First-principles data

1. monoclinic YLuTa₂O₈ (No. 5): GGA-PBEsol mean electron effective mass 1.44 electron masses
2. monoclinic BeHgZn₃S₃Te₂ (No. 8): GGA-PBEsol mean electron effective mass 0.12 electron masses
3. Ba2MgAl2As4 (C2/m): r²SCAN mean electron effective mass 0.33 electron masses
4. rhombohedral LaInTe₂ (No. 160): GGA-PBEsol mean electron effective mass 0.51 electron masses
5. Sb2Se3S (Cm): DFT-LDA mean electron effective mass 0.22 electron masses
6. tetragonal ZrGeO₄ (No. 119): DFT-LDA mean electron effective mass 0.61 electron masses
7. monoclinic Rb₄AuICl₂ (No. 10): r²SCAN+SOC (remark: doubtful) mean electron effective mass 0.80 electron masses
8. cubic Sc₄NiPt₃Sb₄ (No. 215): DFT-LDA mean electron effective mass 0.88 electron masses
9. tetragonal Be₂ZnHgS₄ (No. 111): HLE16 mean electron effective mass 0.30 electron masses
10. NaLiS2 (P-6m2): HISS mean electron effective mass 0.31 electron masses
11. monoclinic CaAgInSe₃ (No. 8): TASK mean electron effective mass 0.29 electron masses
12. cubic BaCaAuAs (No. 216): GGA-PBEsol mean electron effective mass 0.11 electron masses
13. triclinic MgGa₂Se₂Te₂ (No. 1): GGA-PBEsol mean electron effective mass 0.16 electron masses
14. tetragonal CsNaCdSe₂ (No. 119): SCAN+rVV10 mean electron effective mass 0.21 electron masses
15. tetragonal Li₂TlGaTe₄ (No. 82): HSE (remark: doubtful) mean electron effective mass 0.48 electron masses
16. B4Se4Cl3F (Amm2): DFT-LDA mean electron effective mass 0.57 electron masses
17. monoclinic Bi₄O₂S₂TeSe (No. 8): HSE06+D3(BJ) mean electron effective mass 0.23 electron masses
18. monoclinic YSc₂In₃Se₆ (No. 12): WC (remark: doubtful: the gap is so narrow that the bands may be inverted) mean electron effective mass 0.74 electron masses
19. tetragonal AuGaSe₂ (No. 121): r²SCAN mean electron effective mass 0.47 electron masses
20. orthorhombic Sc₂InAlN₄ (No. 65): GGA-PBEsol (remark: doubtful) mean electron effective mass 0.28 electron masses
21. Cs2SiH6 (Fm-3m): AM05 mean electron effective mass 0.44 electron masses
22. orthorhombic CdZn₃O₄ (No. 38): WC (remark: doubtful: the gap is so narrow that the bands may be inverted) mean electron effective mass 0.09 electron masses
23. monoclinic KH₂I (No. 11): r²SCAN+D3(BJ) mean electron effective mass 0.48 electron masses
24. monoclinic LiCuGa₂Se₂S₂ (No. 5): rMS-RPBEl mean electron effective mass 0.20 electron masses